Simulation summary

LAK ΔSCF on r2SCAN geometries predicts that an O atom (of a hydroxyl; neighbours Zn at 2.00 Å (which has 4 O), Zn at 2.03 Å (4 O), Zn at 2.04 Å (4 O); H at 0.978 Å; 0.98 Å from the defect) at interstitial H (charge +1; as a hydroxyl; nearest metals Zn at 2.3 Å, Zn at 2.6 Å, Zn at 2.6 Å, Zn at 2.7 Å and Ga at 2.8 Å) in InGaZnO4 with an amorphous structure (remark: a learned potential made the glass; without the cell's charged background, about 0.2 eV higher per unit of positive charge) has a core-electron binding energy shift ΔCEBE of O 1s from the O mean in the defect-free film of 1.04 eV.